According to HSE06, a neutral Ga vacancy in FeInGaO4 (space group Imma) (28-atom cell, from the pure elements) (remark: doubtful: it includes the strain energy of another functional's geometry) has an E$_{form}$ of 4.0 eV.
According to r2SCAN-L, the neutral point defect $\mathrm{N_{i}}$ in intermetallic Rh$_{3}$Pt (space group Pm-3m) (32-atom cell) has an electronic density of states near the Fermi level (within about 0.4 eV) of 1.509 states/eV per atom.
At the r2SCAN+D3(BJ) level, lithium carbide (LiC$_{6}$) (space group P6/mmm) (remark: doubtful: it includes the strain energy of another functional's geometry) shows a formation enthalpy of -0.1 eV per atom.
According to rev-vdW-DF2, indium selenide (InSe) (space group P-1) has a calculated bandgap of 0.6 eV. As measured, InSe (phase not stated) has a band gap of 1.3 eV (298 K, direct, bulk).
At the vdW-DF-C09 level, a neutral As vacancy in zinc-blende InAs (space group F-43m) (32-atom cell, In-rich) (remark: doubtful: it includes the strain energy of another functional's geometry) shows an E$_{form}$ of 2.1 eV.
According to r2SCAN, the neutral point defect $\mathrm{V_{Ti}}$ in intermetallic Ti$_{2}$Cu$_{3}$Al (space group P6$_{3}$/mmc) (36-atom cell) has an electronic density of states near the Fermi level (within about 0.4 eV) of 0.642 states/eV per atom, a degree of spin polarisation around E$_{F}$ of 10.86 %, a total spin magnetic moment of the cell of 14.94 Bohr magnetons and a largest local magnetic moment (spin contribution) of 1.169 Bohr magnetons.
According to r2SCAN, the point defect $\mathrm{N_{O}}$ (site 1 of 4) in Rb$_{2}$Se$_{2}$O$_{7}$ (space group C2/c) (1 in 28) has a total spin magnetic moment of the cell of 1 Bohr magnetons and a largest local magnetic moment (spin contribution) of 0.694 Bohr magnetons.
At the r2SCAN+D4 level, InSb$_{5}$Te$_{9}$ (space group Cm) (remark: doubtful: it includes the strain energy of another functional's geometry) shows a formation enthalpy of -0.2 eV per atom.
At the HSEsol level, a (11-20)-oriented surface of potassium iridium sulfide (KIrS$_{2}$) (space group R-3m) (9.3 Å film) shows a calculated minimum direct energy gap of 1.271 eV.
At the PBEsol+DMFT level, the point defect $\mathrm{Cs_{Rb}}$ in rubidium vanadium fluoride (Rb$_{2}$VF$_{4}$) (space group I4/mmm) (1 in 8) shows a largest long-lived d-shell local moment in the paramagnetic state of 2.981 Bohr magnetons and a largest instantaneous d-shell magnetic moment of 3.011 Bohr magnetons.
According to r2SCAN, lanthanum lutetium oxide (LaLuO$_{3}$) (space group P-6m2) has a G$_{VRH}$ of 38.04 GPa, a Hill-averaged Young's modulus of 102.5 GPa, a C11 of 146.4 GPa, a C12 of 99.78 GPa, a C13 of 50.81 GPa and a C33 of 343.8 GPa.
At the BEEF-vdW level, the point defect $\mathrm{In_{Pd}}$ (next to 6 Pd, 1 Pt and 5 Sb) in platinum palladium antimonide (PtPd$_{3}$Sb) (space group C2/m) (1 in 18) (remark: doubtful: it includes the strain energy of another functional's geometry) shows an energy of substitution of 0.1 eV.
According to r2SCAN, W substituting for Ge (site 1 of 2) in GeSe2 (space group Fdd2) (1 in 12) has a calculated largest energy gap near the Fermi level of 0.753 eV and a calculated HOMO-LUMO gap of 0.598 eV. In experiments on undoped GeSe2 (amorphous), the optical gap is 2.24 eV (298 K, approximate).
According to MACE-MPA-0 (machine-learned potential), TiNb2Ge6 (space group C222) has a G$_{VRH}$ of 104.2 GPa, a Hill-averaged Young's modulus of 258.4 GPa, a Poisson's ratio (Voigt–Reuss–Hill average) of 0.240, a longitudinal acoustic velocity (polycrystalline average) of 6.332 km s⁻¹, a S-wave velocity of the polycrystalline material of 3.703 km s⁻¹ and a Debye temperature from elastic wave velocities of 482.6 K.
According to PET-OMat-S (machine-learned potential), manganese silicide (Mn$_{5}$Si) (space group P-62m) has a G$_{VRH}$ of 63.14 GPa, a Hill-averaged Young's modulus of 164.7 GPa, a C11 of 242.4 GPa, a C12 of 156.2 GPa, a C13 of 41.41 GPa and a C33 of 302.9 GPa.
At the PET-OMat-S (machine-learned potential) level, the neutral point defect $\mathrm{Vac_{S}}$ (next to 2 Nb and 1 V) in niobium tungsten vanadium sulfide (NbWV$_{2}$S$_{8}$) (space group Pmm2) (24-atom cell, from the pure elements) (remark: doubtful: it includes the strain energy of another functional's geometry) shows an E$_{form}$ of 2.0 eV.
At the r2SCAN level, the neutral point defect $\mathrm{Zr_{i}}$ in ordered ZrCuGe$_{0.5}$Si$_{0.5}$P (space group P-4m2) (32-atom cell) shows a largest displacement of a host atom of 0.415 angstrom.
At the BEEF-vdW level, Ca$_{2}$TeO$_{5}$ (space group C2/c) shows a calculated largest energy gap near the Fermi level of 2.613 eV and a calculated HOMO-LUMO gap of 2.613 eV.
According to LDA, Bi substituting for Si in α-quartz SiO2 (space group P3221) (1 in 9) (remark: doubtful: it includes the strain energy of another functional's geometry) has an energy of substitution of 7.3 eV.
At the PBEsol level, intermetallic Ta$_{5}$Mo$_{4}$Ni (space group P4/mmm) shows an electronic density of states near the Fermi level (within about 0.2 eV) of 0.782 states/eV per atom, a G$_{VRH}$ of 78.59 GPa, a Hill-averaged Young's modulus of 212.5 GPa, a C11 of 382.5 GPa, a C12 of 183.1 GPa and a C13 of 158.8 GPa.
According to LDA, intermetallic CaMgCu (space group Pbcm) has an electronic density of states near the Fermi level (within about 0.4 eV) of 0.511 states/eV per atom.
At the r2SCAN level, the point defect $\mathrm{Pb_{In}}$ (site 2 of 2) in intermetallic Pt$_{4}$Pd$_{5}$In$_{4}$ (space group P-1) (1 in 8) shows a lattice parameter a of 4.110 angstrom, a b-axis length of 7.554 angstrom, a c of 7.518 angstrom, a mean dopant–neighbour distance over the 12 closest atoms of 2.916 angstrom and a per-atom volume change ΔV/V$_{0}$ of 1.103 %.
According to r2SCAN, the point defect $\mathrm{Au_{Pb}}$ (site 1 of 2) in lead zirconium niobium oxide (Pb$_{2}$ZrNbO$_{6}$) (space group R3m) (1 in 8) (remark: doubtful) has an energy of substitution of -0.7 eV.
At the AM05 level, a (110) film of ScAuAg (about 7 Å thick, with Pd for the outermost Ag) shows a workfunction of 3.5 eV.